Computed values

crystal & space group & case & method & remark & result \\
\hline
HfO$_4$Zr & Pc & Sc-for-Hf substitution paired with a vacancy on the O sublattice, on the O site with 2 Hf + 1 Zr neighbours at a mean 2.11 Å, net spin 1 μB at charge +2 and 0 μB at charge +1 & HISS & the host also self-traps holes; such values missed their lab check & vertical excitation energy from the VBM to the defect level, initial charge state +2 2.43 eV \\
bixbyite In2O3 & Ia-3 & Mo on In's site next to a vacancy of In, on the In site with 6 O neighbours at a mean 2.19 Å and the In site with 6 O neighbours at a mean 2.19 Å, net spin 1 μB at charge +3 and 0 μB at charge +2 & HISS & one charge is never the lowest (negative U); a lower electronic state was found; such values missed their lab check & optical ionization energy (vertical) for electron detrapping from charge +2 3.24 eV \\
beta-Ga2O3 & C2/m & S on O's site next to a vacancy of O, on the O site with 3 Ga neighbours at a mean 1.91 Å and the O site with 4 Ga neighbours at a mean 2.01 Å, net spin 1 μB at charge +3 and 0 μB at charge +2 & HISS & one charge is never the lowest (negative U); the same atoms are lower as another defect; the pair isn't bound at some charges; the host also self-traps holes; such values missed their lab check & vertical excitation energy from the VBM to the defect level, initial charge state +3 2.43 eV \\